Simulation summary

LaYAuZn (space group F-43m), Cu substituting for Au, 1 in 8 / DFT (r2SCAN) / unit-cell edge length a 7.348 Å / avg. dopant–NN distance (8 neighbors) 3.148 Å / volumetric strain based on volume per atom -0.631 %
Zn4CaGe3 (space group P4/mmm, No. 123), Ga incorporated on the Ge sublattice (5-fold site), 1 out of 12 / rMS-RPBEl / DOS near EF (about ±0.4 eV) 0.199 states/eV per atom
Sr4SbAs (space group P4/mmm, No. 123), Ca incorporated on the Sr sublattice, 1 out of 16 / DFT (r2SCAN) / DOS near EF (about ±0.4 eV) 0.459 states/eV per atom
Sn6V6La (space group P6/mmm, No. 191), Sb incorporated on the Sn sublattice (site 1 of 3), 1 out of 18 / DFT (r2SCAN) / unit-cell edge length a 5.543 Å / unit-cell edge length c 9.241 Å / avg. dopant–NN distance (6 neighbors) 2.801 Å / volumetric strain based on volume per atom -0.088 %
FeCrSb4 (110) surface (space group P2/m, No. 10), t_film = 8.3 Å / DFT (r2SCAN) / ⟨dNN⟩ 2.610 Å / film thickness measured between the outermost atomic centers 7.059 Å / shortest interatomic distance d_min 2.567 Å
Ca2MnNi4As3 (space group P-4m2), neutral Ni vacancy (site 2 of 3), 30-atom cell, from the pure elements / DFT (LDA) (remark: not the ground state; doubtful: it includes the strain energy of another functional's geometry) / formation energy 0.88 eV
Ti2MnRh2CuGa2 (space group P-4m2), neutral Ga vacancy, 32-atom cell / r2SCAN+rVV10 / DOS near EF (about ±0.4 eV) 0.483 states/eV per atom
Ta3Nb5P8 (space group P1), neutral Nb-on-Ta antisite (site 2 of 2), 32-atom cell / DFT (r2SCAN) / average outward displacement of the defect's nearest neighbors 0.004 Å / greatest distance moved by any host atom 0.007 Å
OsK2Cs2O4 (space group C2/m, No. 12) / DFT-PBEsol / largest local spin magnetic moment μ_spin 0.894 μ_B
rhenium dioxide trifluoride (space group P21/c, No. 14), N incorporated on the O sublattice (site 2 of 2), 1 out of 16 / r2SCAN+rVV10 / unit-cell edge length a 5.371 Å / unit-cell parameter b 4.841 Å / unit-cell edge length c 12.31 Å / average distance from the impurity site to its closest neighbour 1.724 Å / volumetric strain based on volume per atom 0.508 %
BiInMnZr6 (space group P-6, No. 174) / PET-OMat-S (machine-learned potential) / atomic volume 22.1 Å3/atom
Au5Pt (010) surface (space group Cmmm, No. 65), t_film = 11.9 Å / r2SCAN+SOC (remark: doubtful: the k-mesh, or the interpolation on it, may be too coarse) / DOS near EF (about ±0.2 eV) 0.335 states/eV per atom
In3Ir2Ti3 (10-10) surface (space group P-62m, No. 189), t_film = 6.3 Å / DFT (r2SCAN) / calculated band gap 0.00 eV
Ta4FeRh (space group P4/mcc) / OFR2 (remark: doubtful: it includes the strain energy of another functional's geometry) / formation energy -0.21 eV/atom
CrZrGe (10-10) surface (space group P-62m, No. 189), t_film = 17.5 Å / WC / DOS near EF (about ±0.2 eV) 0.587 states/eV per atom / spin polarisation in the vicinity of the Fermi level 6.19 % / largest local spin magnetic moment μ_spin 2.775 μ_B
Ca3Zn2Si4 (space group C2/m) / DFT-PBEsol / lowest zone-center optical phonon frequency (negative if imaginary) 73.15 cm-1